r²SCAN+rVV10 predicts that MoZn$_{2}$Al in #123 (+1.5% shear, axes [100] and [001]) has a density of states within about 0.2 eV of the Fermi level of 0.545 states/eV per atom, a mean Fermi velocity of 3.828 10⁵ m/s, an energy relative to the unstrained cell of 1.136 meV/atom and a shear stress of 1.706 GPa.
SCAN predicts that Mg2RuGa in Imm2 has a calculated band gap of 0.00 eV.
PET-MAD-S 1.6 (machine-learned potential) gives TiCoSi in #189 (uniaxial [11-20] strain of +2.4%) a lowest optical phonon at the zone centre (negative if imaginary) of 70.62 cm⁻¹.
SG4 predicts that HfCu$_{2}$ in #191 has a lowest optical phonon at the zone centre (negative if imaginary) of 115.7 cm⁻¹.
PBEsol predicts that CoCu2S4Si in Pc (remark: not the ground state) has an elastic Debye temperature of 388.2 K.
LDA (VWN) predicts that Ta3Li2 in I4/mmm (on the lattice of Ta3Cu2) has a density of states within about 0.2 eV of the Fermi level of 0.640 states/eV per atom.
AM05 predicts that Ag4PbS6Si in Cm has a volume of 22.8 Å³ per atom.
AM05 gives Sr2PtZnN in P4/mmm a density of states within about 0.4 eV of the Fermi level of 0.595 states/eV per atom.
PBEsol gives LiInCu$_{4}$ in #216 a volume of 13.7 Å³ per atom.
rigid-ion Morse (force field) predicts that alpha-Li$_{2}$O (ε = +4.5% along [001], all other strain components zero) has an energy relative to the unstrained cell of 8.888 meV/atom and a uniaxial stress, positive in tension of 7.502 GPa.
r²SCAN predicts that Hg$_{4}$ZnS$_{4}$Te in #44 (cell parameters taken from Cd$_{4}$ZnS$_{4}$Te) has a mean distance to the nearest neighbour of 2.526 Å and a mean distance from the Hg site to its 4 nearest neighbours of 2.614 Å.
r²SCAN predicts that GaAlS$_{2}$Se in #8 ((100)-plane biaxial strain: +1%) has a static dielectric constant of 8.4.
r²SCAN predicts that Ca$_{2}$SnSe$_{2}$S in #44 ((001)-plane biaxial strain: +2.25%) has a lowest optical phonon at the zone centre (negative if imaginary) of -55.20 cm⁻¹, a mean electronic relative permittivity of 8.572 and a long-wavelength refractive index (mean over directions) of 2.928.
r²SCAN+SOC predicts that Sc$_{3}$Se$_{2}$SF$_{3}$ in #155 has a volume of 15.3 Å³ per atom.
LDA predicts that ZnMoN$_{2}$ in #194 ((10-10)-plane biaxial strain: +1.5%) has an energy relative to the unstrained cell of 7.174 meV/atom and a mean in-plane stress, positive in tension of 7.741 GPa.
r²SCAN predicts that NaHgBiS$_{4}$ in #82 (remark: doubtful) has a mean electronic relative permittivity of 5.691 and a long-wavelength refractive index (mean over directions) of 2.385.
r²SCAN+rVV10 gives MgYGaSn in #47 a formation energy of -0.54 eV per atom.
r²SCAN predicts that B3 AlP (ε = +3.6% along [111], all other strain components zero) has an energy relative to the unstrained cell of 14.35 meV/atom and a uniaxial stress, positive in tension of 6.074 GPa.
r²SCAN predicts that VSi in #198 has a density of 5.019 g/cm³, a mean distance to the nearest neighbour of 2.377 Å, a lattice constant a of 4.711 Å and a mean distance from the V site to its 13 nearest neighbours of 2.696 Å.
PBEsol predicts that Na2S2O5 in P21/m has a formation energy of -1.58 eV per atom. Experimentally, Na2S2O5 (P21/c) has a formation enthalpy of -1460.7 kJ/mol (298 K).
PBEsol gives zinc-blende GaAs in F-43m a bulk modulus of 70 GPa. As measured, it has a bulk modulus of 75.5 GPa.
HSE06+D3 gives alpha-oxygen (O) (P = 4.5 GPa) a lattice constant a of 5.312 Å, a lattice constant b of 3.024 Å, a lattice constant c of 3.923 Å, a density of 2.002 g/cm³, a shortest distance from O to its first shell of neighbours of 1.207 Å and a longest distance from O to its first shell of neighbours of 1.207 Å. As measured, O2 (α, C2/m) at ambient pressure has a density of 1.53 g/cm³ (crystallographic).
LDA gives Al$_{4}$GaP$_{3}$Se$_{3}$ in #25 a formation energy of -0.66 eV per atom.
AM05 predicts that CaRuO$_{4}$ in #88 has a largest spin moment on one atom of 0.675 μB.
WC predicts that Sr$_{3}$Ca$_{3}$Co$_{2}$CuAl$_{3}$ in #8 (remark: doubtful: it includes the strain energy of another functional's geometry) has an energy of mixing from SrCaCuAl and SrCaCoAl in the R3m structure of -0.717 meV/atom.
PET-OMAD-S (machine-learned potential) gives Na2Mg2Si2O7 in P-31m (remark: without LO-TO splitting) a highest zone-center phonon of 1074 cm⁻¹.
HSE06 predicts that LiAgS in #216 (cell parameters taken from LiAgSe) has a calculated smallest direct gap of 1.472 eV.
GLLB-SC gives SnSi$_{9}$ in #82 (cell parameters taken from GeSi$_{9}$) a calculated band gap of 0.95 eV.
r²SCAN-L gives MnFeAl$_{2}$ in #123 (remark: doubtful: it includes the strain energy of another functional's geometry) a formation energy of -0.35 eV per atom.
OFR2 predicts that SrCaCdGa in #216 has a density of states within about 0.2 eV of the Fermi level of 0.590 states/eV per atom and a mean Fermi velocity of 6.323 10⁵ m/s.
PBEsol gives Ag2TaNb5O16 in P1 a hole mass (harmonic mean over directions) of 2.138 m_e, a shear modulus (Hill average) of 43.36 GPa, a Young's modulus (Hill average) of 117.0 GPa, a Poisson's ratio (Hill average) of 0.349 and a longitudinal speed of sound in a polycrystal of 5.469 km/s.
PBEsol predicts that SrCa$_{3}$Te$_{2}$S$_{2}$ in #65 ((001)-plane biaxial strain: +0.75%) has an energy relative to the unstrained cell of 0.911 meV/atom and a mean in-plane stress, positive in tension of 0.685 GPa.